Calculated properties

| crystal | symmetry | case | method | remark | substitution energy [eV] |
|---|---|---|---|---|---|
| monoclinic InSbSe₄ | P2/m | substitutional bromine on the selenium site (next to 2 In, 1 Sb and 1 Se), 1 in 16 | SCAN+rVV10 | doubtful: it relaxed to a cell whose proportions differ from the given one's by over 8% | -1.67 |
| orthorhombic indium gallium aluminum phosphide InGaAl₂P₄ | Amm2 | substitutional titanium on the indium site, 1 in 4 | LDA | doubtful: it includes the strain energy of another functional's geometry | 0.23 |
| PuH3 | P63/mmc | Hf substituting for Pu, 1 in 6 | BLYP | not the ground state; doubtful: it includes the strain energy of another functional's geometry | 0.38 |
| Mg2Zn6S7Se | Pm | P substituting for S (site 1 of 7), 1 in 14 | HSE06 | doubtful: it includes the strain energy of another functional's geometry | 2.84 |
| Ti5C4N | R-3m | P substituting for C (site 2 of 2), 1 in 16 | PET-MAD-S 1.6 (machine-learned potential) | - | 0.81 |
| tetragonal Pt-Pd-Al compound Pt₂PdAl | P4/mbm | substitutional iridium on the platinum site, 1 in 16 | HSE06 | - | 0.52 |
| In4Ga4As3Sb5 | P1 | P substituting for As (site 2 of 2), 1 in 6 | r²SCAN+D3(BJ)+SOC | - | 0.04 |
| NiAu2In | P4/mmm | Cu substituting for Au, 1 in 16 | PBEsol | - | 0.07 |
| orthorhombic CdPSbSn | I2₁2₁2₁ | substitutional indium on the tin site, 1 in 8 | LDA | doubtful: it includes the strain energy of another functional's geometry | -0.02 |
| hexagonal titanium iridium germanide TiIrGe | P6₃/mmc | substitutional zirconium on the titanium site, 1 in 12 | r2SCAN | - | -0.08 |
| rhombohedral barium silicide BaSi₂ | R3̄m | substitutional lanthanum on the barium site, 1 in 8 | mBEEF | - | -0.38 |
| hexagonal-diamond Ge | - | chlorine on a lattice site, 1 in 36 | LDA | doubtful: it includes the strain energy of another functional's geometry | 1.28 |
| L12 FePt₃ | - | substitutional silicon on the iron site, 1 in 8 | r2SCAN | not the ground state | 0.00 |
| orthorhombic cesium sodium carbide CsNaC₂ | Pbcm | substitutional silicon on the carbon site (5-fold site), 1 in 16 | LDA | doubtful: it includes the strain energy of another functional's geometry | 1.01 |
| GeSi5 | Cc | B substituting for Si (site 3 of 5), 1 in 60 | HSE06 | doubtful | 1.00 |
| monoclinic S₄Se₄Sn₃Ta | Pm | substitutional chlorine on the selenium site (site 1 of 3), 1 in 8 | PET-OMat-S (machine-learned potential) | doubtful: it includes the strain energy of another functional's geometry | -1.08 |
| tetragonal Sr-Ca-La-Ir compound Sr₂CaLaIr | P4/mmm | substitutional nickel on the iridium site, 1 in 6 | PET-OMat-S (machine-learned potential) | - | 0.87 |
| cubic Au-Al compound AuAl₇ | Fm3̄m | substitutional germanium on the aluminum site (next to 12 Al), 1 in 56 | r²SCAN+rVV10 | - | 0.48 |
| stannite Cu₂S₄SnZn | - | substitutional oxygen on the sulfur site, 1 in 16 | r²SCAN+rVV10 | - | -0.43 |
| nickel oxide NiO₂ | - | substitutional sulfur on the oxygen site in a sheet, 1 in 24 | HSE06 | doubtful: it includes the strain energy of another functional's geometry | 0.98 |
| rhombohedral tantalum sulfide TaS₂ | R3̄m | substitutional molybdenum on the tantalum site, 1 in 8 | r²SCAN+D3(BJ) | - | 1.52 |
| monoclinic scandium titanium tantalum nitride Sc₃Ti₂TaN₆ | C2/m | substitutional tungsten on the titanium site, 1 in 6 | HSE06 | doubtful: it includes the strain energy of another functional's geometry | 3.48 |
| Mn5Si3-type Si₃Y₅ | - | substitutional rhodium on the silicon site, 1 in 12 | PBEsol | - | 0.75 |
| orthorhombic C₂HfN₅Zr₆ | Imm2 | substitutional boron on the carbon site (next to 2 Hf and 4 Zr), 1 in 4 | PBEsol | - | 0.81 |